Calculated properties

With r²SCAN+SOC, we obtain for hexagonal tantalum indium sulfide (TaInS₂) (P6̄m2, hexagonal) (+1% uniaxial deformation along [11̄00]) a density of states within about 0.2 eV of the Fermi energy of 0.304 states/eV per atom and a ⟨v_F⟩ of 5.324 10⁵ m/s. With DFT-PBEsol, we obtain for fcc LaH₃ a density of states within about 0.2 eV of the Fermi energy of 0.038 states/eV per atom. Calculations on Bi2RuFeO6 (R3) with DFT (r2SCAN) yield a density of states within about 0.2 eV of the Fermi energy of 0.358 states/eV per atom, a spin polarisation near the Fermi level of -99.78 % and a largest local spin magnetic moment μ_spin of 3.903 μ_B. With PBE+SOC, we obtain for LuAg2In (Fm-3m) a density of states within about 0.2 eV of the Fermi energy of 0.333 states/eV per atom and a ⟨v_F⟩ of 7.647 10⁵ m/s. With DFT-PBEsol, we obtain for BaCo2Bi2O (P4/mmm) (-1.5% biaxial strain in the (001) plane) a density of states within about 0.2 eV of the Fermi energy of 1.078 states/eV per atom, a spin polarisation near the Fermi level of -30.76 % and a largest local spin magnetic moment μ_spin of 1.306 μ_B. With GFN1-xTB (tight binding), we obtain for rhombohedral ordered NbS₁.₅Se₀.₅ (R3m, rhombohedral) a density of states within about 0.2 eV of the Fermi energy of 1.429 states/eV per atom. With DFT (LDA), we obtain for WN (P63mc) a density of states within about 0.2 eV of the Fermi energy of 0.645 states/eV per atom, a Voigt–Reuss–Hill shear modulus of 78.83 GPa, a VRH-averaged elastic modulus E of 219.3 GPa and a total energy with respect to the WC structure type of 84.05 meV atom⁻¹. Measurements on WN (phase not stated) find a Young's modulus of 390 GPa (single crystal). With DFT (LDA), we obtain for hexagonal lead magnesium sulfide (PbMgS₂) (P6̄m2, hexagonal) (fixed PbCdS₂ cell) a density of states within about 0.2 eV of the Fermi energy of 0.230 states/eV per atom. With DFT (LDA), we obtain for Zr2W2C3 (R3m) (+1% biaxial strain in the (0001) plane) a density of states within about 0.2 eV of the Fermi energy of 0.471 states/eV per atom. With DFT-PBE, we obtain for hexagonal Ni-Cu-Sn compound Ni₃Cu₃Sn₂ (P6̄m2, hexagonal) ([112̄0]–[11̄00] shear strain: +4.5%) a density of states within about 0.2 eV of the Fermi energy of 0.515 states/eV per atom. Calculations on BiTaS2Se2 (Cm) (+3% uniaxial strain along [010], other dimensions held) with DFT-PBE yield a density of states within about 0.2 eV of the Fermi energy of 0.253 states/eV per atom. With DFT (LDA), we obtain for TaNiAl2 (Fm-3m) a density of states within about 0.2 eV of the Fermi energy of 0.811 states/eV per atom and a ⟨v_F⟩ of 3.033 10⁵ m/s. Calculations on orthorhombic Fe-Co-Pt-Ni compound Fe₂CoPt₃Ni₂ (Pmm2, orthorhombic) ([001]–[010] shear strain: +6.75%) with SCAN yield a density of states within about 0.2 eV of the Fermi energy of 0.398 states/eV per atom, a spin polarisation near the Fermi level of -30.99 % and a largest local spin magnetic moment μ_spin of 3.382 μ_B. Calculations on trigonal PtOTe (P3m1, trigonal) with LAK yield a density of states within about 0.2 eV of the Fermi energy of 0.063 states/eV per atom. Calculations on orthorhombic Al-W-Mo compound AlWMo (Imm2, orthorhombic) (pressure: 4 GPa) with DFT-PBE yield a density of states within about 0.2 eV of the Fermi energy of 0.631 states/eV per atom and a ⟨v_F⟩ of 4.915 10⁵ m/s. Calculations on tetragonal barium titanium ruthenium oxide (Ba₂TiRuO₆) (P4/mmm, tetragonal) (-3% biaxial (001) strain at constant perpendicular cell length) with DFT-PBEsol yield a density of states within about 0.2 eV of the Fermi energy of 0.337 states/eV per atom, a largest local spin magnetic moment μ_spin of 0.001 μ_B and an average in-plane stress (tensile positive) of -16.25 GPa.